Calculations on a silicon interstitial defect (Siᵢ) in Al₂SbAs (space group P-4m2) (an ordered alloy) with DFT-HSE06 yield a d_min(Si–Al), q = +2 of 2.79 angstrom and a d_min(Si–Al), q = 0 of 2.32 angstrom.
With DFT-HSE06, we obtain for As on Al's site in InAlP2 (space group P-4m2) an E_ZPL (electron capture, initial charge +1) of 1.20 eV, an E_rel (e⁻ capture at q = +1) of 0.22 eV, a ⟨ħω⟩ (e⁻ capture, initial q = +1) of 38 meV, a Huang–Rhys factor (lower bound) for electron capture in the +1 charge state of 5.8, a classical barrier for nonradiative electron capture in the +1 charge state of 1.11 eV and a PL peak position for radiative electron capture by the +1 charge state of 0.98 eV.
Calculations on an additional He atom in a-Ta₃₆Si₁₄N₅₀ (mean over cells, without zero-point energy) with PBEsol on rescaled r2SCAN geometries (remark: not checked against measurements; a cell of the glass isn't fully settled; the glass itself settled at a site, which makes this unsure; a most stable site has a host atom moved to another place, and a lower one may have been missed; a learned potential made the glass) yield an E_sol at the most favorable site per atom, from gaseous He of 0.64 eV.
With rev-vdW-DF2, we obtain for a 3-atom Sn nanocluster on a single-layer 1T-SnS₂ nanosheet (unreacted with the surface) (remark: the same calculation in r2SCAN+rVV10 missed its lab check) a ΔE(upright or heaped − flat-lying) of 0.98 eV.